Crystal  System  Theory  Remark  Result
amorphous SiO2 with 4.1 OH per nm²  etch step (*O)3SiF + HF(g) → (*O)2SiF2 + *OH (HF breaking the Si-O back bond), at a site where one Si atom starts bonded to F at 1.59, O at 1.60, O at 1.63, O at 1.63 Å, 1.45 nm² cell  r2SCAN+rVV10  this method missed its lab check on barriers; one patch of a glass that a learned potential made; one site of one small amorphous model; the reference surface relaxed to a lower form; the surface is metastable, as it has a lower form  activation barrier (from the adsorbed state) 1.17 eV; transition-state energy (relative to the separated reactants) 0.59 eV; reverse barrier 1.72 eV
dimerized Si(100)-(2×1) surface saturated with one H atom per dimer atom  reaction PH2(tBu) → PH(tBu)* + H* (opening one of the surface's Si-Si bonds; PH2(tBu) = (tert-butyl)phosphine), surface cell area 1.18 nm²  rev-vdW-DF2//r2SCAN+rVV10  r2SCAN+rVV10 missed its lab check on barriers  activation barrier (from the adsorbed state) 1.07 eV; transition-state energy (relative to the separated reactants) 0.74 eV
β-Si3N4(0001) with 6.0 OH and 6.0 NH per nm², carrying the product of O-H* + MoO2(acac)2 → O-MoO2(acac)* + Hacac  reaction MoO2(acac)* + H2 → MoHO(OH)(acac)*, surface cell area 1.50 nm²  r2SCAN+rVV10  not checked against measurements; the slab has a lower form  activation barrier (from the adsorbed state) 1.51 eV; transition-state energy (relative to the separated reactants) 1.47 eV; reaction energy (from the separated reactants to the adsorbed products) 0.37 eV
bare TiN(100) facet  reaction ZnEt2 → ZnEt* + Et* (dissociative adsorption), 1.16 nm² supercell  r2SCAN+rVV10  this method missed its lab check on barriers  activation barrier (from the adsorbed state) 0.67 eV; transition-state energy (relative to the separated reactants) -0.61 eV; reverse barrier 0.11 eV; overall barrier (largest rise from any state to a later one) 0.67 eV
otherwise H-covered Si0.5Ge0.5(001)-2×1, strained to the lattice of Si (−2.0%)  reaction Si2H6(g) → SiH3* + SiH3* (dissociative adsorption) at the two atoms of one dimer (bare Ge and bare Ge), 2.36 nm² cell  r2SCAN+rVV10  this method missed its lab check on barriers; one random arrangement of the alloy  activation barrier (from the adsorbed state) 0.43 eV; transition-state energy (relative to the separated reactants) -0.02 eV; reverse barrier 2.13 eV; overall barrier (largest rise from any state to a later one) 0.43 eV